(110) AuRuTa surface in I4mm, film thickness 11.7 Å by N12 → work function 4.5 eV